DFT results

Calculations on the 16 O atoms (those within 4 Å of the defect) at an O vacancy holding one H (charge -1; as H on metal; the missing O was bonded to 3 In; nearest metals In at 1.9 Å, In at 1.9 Å, In at 2.0 Å, Zn at 2.9 Å and Ga at 3.5 Å) in amorphous InGaZnO4 cooled from the melt at 3 K/ps with r2SCAN (remark: not checked against measurements; a learned potential made the glass; metals trap two of the electrons, and in HSE06 such forms are almost never as stable as charge +1; includes a lasting rearrangement of the glass; without the cell's charged background, about 0.2 eV higher per unit of positive charge) yield a mean O 1s binding energy shift in the initial-state approximation, relative to the same atoms without the defect of -0.08 eV.